First-principles data

When a SrSn$_{x}$Ti$_{1-x}$O$_{3}$ (x = 0.5)/AgNbO$_{3}$ heterostructure on a (001) SrTiO$_{3}$ substrate is calculated with a dielectric-dependent hybrid+SOC (remark: this method failed a lab check: barrier for electrons), the CBO (AgNbO$_{3}$ − SrSn$_{0.5}$Ti$_{0.5}$O$_{3}$) is -1.89 eV.
When an InAs$_{1-x}$P$_{x}$ (x = 0.4375)/In$_{x}$Ga$_{1-x}$P (x = 0.6875) heterostructure on a (001) InP substrate is calculated with HSE06+SOC, the CBO (In$_{0.6875}$Ga$_{0.3125}$P − InAs$_{0.5625}$P$_{0.4375}$) is 0.339 eV, the VBO (InAs$_{0.5625}$P$_{0.4375}$ − In$_{0.6875}$Ga$_{0.3125}$P) is 0.223 eV, the theoretical band gap of InAs$_{0.5625}$P$_{0.4375}$ is 0.767 eV and the theoretical band gap of In$_{0.6875}$Ga$_{0.3125}$P is 1.33 eV.
When an AlAs$_{1-x}$Sb$_{x}$ (x = 0.5)/AlAs$_{1-x}$Sb$_{x}$ (x = 0.5625) heterostructure on a (001) AlAs$_{0.5}$Sb$_{0.5}$ substrate is calculated with HSE06+SOC, the CBO (AlAs$_{0.4375}$Sb$_{0.5625}$ − AlAs$_{0.5}$Sb$_{0.5}$) is 0.0365 eV, the VBO (AlAs$_{0.5}$Sb$_{0.5}$ − AlAs$_{0.4375}$Sb$_{0.5625}$) is -0.0858 eV, the theoretical band gap of AlAs$_{0.5}$Sb$_{0.5}$ is 1.57 eV and the theoretical band gap of AlAs$_{0.4375}$Sb$_{0.5625}$ is 1.52 eV.
We ran HSE06+SOC on a GaAs/GaP heterostructure on a (110) GaAs$_{0.75}$P$_{0.25}$ substrate and found that its CBO (GaP − GaAs) is 0.115 eV, its VBO (GaAs − GaP) is 0.451 eV, its theoretical band gap of GaAs is 1.38 eV and its theoretical band gap of GaP is 1.94 eV.
We ran a dielectric-dependent hybrid+SOC on a β-(Al$_{x}$Ga$_{1-x}$)$_{2}$O$_{3}$ (x = 0.625)/β-AlIn$_{x}$Ga$_{1-x}$O$_{3}$ (x = 0.25) heterostructure on a (010) β-AlIn$_{0.25}$Ga$_{0.75}$O$_{3}$ substrate and found that its CBO (β-AlIn$_{0.25}$Ga$_{0.75}$O$_{3}$ − β-Al$_{1.25}$Ga$_{0.75}$O$_{3}$) is -0.688 eV, its theoretical band gap of β-Al$_{1.25}$Ga$_{0.75}$O$_{3}$ is 6.47 eV and its theoretical band gap of β-AlIn$_{0.25}$Ga$_{0.75}$O$_{3}$ is 5.80 eV.
When a LaGa$_{x}$Sc$_{1-x}$O$_{3}$ (x = 0.5)/K$_{x}$Na$_{1-x}$SbO$_{3}$ (x = 0.5) heterostructure on a (001) GdScO$_{3}$ substrate is calculated with a dielectric-dependent hybrid+SOC (remark: this method failed a lab check: barrier for electrons), the CBO (K$_{0.5}$Na$_{0.5}$SbO$_{3}$ − LaGa$_{0.5}$Sc$_{0.5}$O$_{3}$) is -4.96 eV.
We ran a dielectric-dependent hybrid+SOC on a Sr$_{x}$Ca$_{1-x}$SnO$_{3}$ (x = 0.5)/Sr$_{x}$Pb$_{1-x}$ZrO$_{3}$ (x = 0.5) heterostructure on a (001) NdScO$_{3}$ substrate (remark: this method failed a lab check: barrier for electrons) and found that its CBO (Sr$_{0.5}$Pb$_{0.5}$ZrO$_{3}$ − Sr$_{0.5}$Ca$_{0.5}$SnO$_{3}$) is 1.18 eV.
When SrHfO3/KTaO3 on KTaO3(001) is calculated with a dielectric-dependent hybrid+SOC (remark: this method failed a lab check: barrier for electrons), the CBO (KTaO$_{3}$ − SrHfO$_{3}$) is -2.37 eV.
We ran a dielectric-dependent hybrid+SOC on a BaSn$_{x}$Ti$_{1-x}$O$_{3}$ (x = 0.75)/LaLuO$_{3}$ heterostructure on a (001) Ba$_{0.5}$Sr$_{0.5}$ZrO$_{3}$ substrate (remark: this method failed a lab check: barrier for electrons) and found that its CBO (LaLuO$_{3}$ − BaSn$_{0.75}$Ti$_{0.25}$O$_{3}$) is 3.03 eV.
We ran HSE06+SOC on a GaSb/In$_{0.75}$Al$_{0.0625}$Ga$_{0.1875}$As$_{0.8125}$Sb$_{0.1875}$ heterostructure on a (001) GaSb substrate and found that its CBO (In$_{0.75}$Al$_{0.0625}$Ga$_{0.1875}$As$_{0.8125}$Sb$_{0.1875}$ − GaSb) is -0.755 eV, its VBO (GaSb − In$_{0.75}$Al$_{0.0625}$Ga$_{0.1875}$As$_{0.8125}$Sb$_{0.1875}$) is 0.400 eV, its theoretical band gap of GaSb is 0.589 eV and its theoretical band gap of In$_{0.75}$Al$_{0.0625}$Ga$_{0.1875}$As$_{0.8125}$Sb$_{0.1875}$ is 0.234 eV.
We ran HSE06+SOC on an AlP$_{1-x}$Sb$_{x}$ (x = 0.75)/Hg$_{0.4375}$Zn$_{0.125}$Mg$_{0.4375}$S$_{0.75}$Te$_{0.25}$ heterostructure on a (110) InP substrate (remark: this method failed a lab check: barrier for electrons) and found that its CBO (Hg$_{0.4375}$Zn$_{0.125}$Mg$_{0.4375}$S$_{0.75}$Te$_{0.25}$ − AlP$_{0.25}$Sb$_{0.75}$) is -0.741 eV.
We ran HSE06+SOC on GaSb/InAs on InAs0.8125P0.1875(001) and found that its CBO (InAs − GaSb) is -0.939 eV, its VBO (GaSb − InAs) is 0.610 eV, its theoretical band gap of GaSb is 0.634 eV and its theoretical band gap of InAs is 0.306 eV. When the interface of GaSb with InAs is measured, the conduction band offset is 0.92 eV (in size) and the valence band offset is 0.51 eV (GaSb's edge is the higher, 300 K, from measured broken-gap overlap plus InAs gap).